[ωB97M-V/SMD//B3LYP-D4] the aqueous cleavage of the Ta-O bond of TaO(OH)2-OTaO(OH)2 (a cluster model of Ta2O5) by acetic acid, 3 further explicit waters, etchant at 1 mol/L, a path on which the metal first binds the new group (remark: this method missed its lab check; includes the metal's uptake of water; the metal may hold too few waters; forms with a further bridge, which can be much lower, were left out): TS3 electronic energy (H transfer, vs. free reactants) = -127.4 kJ mol⁻¹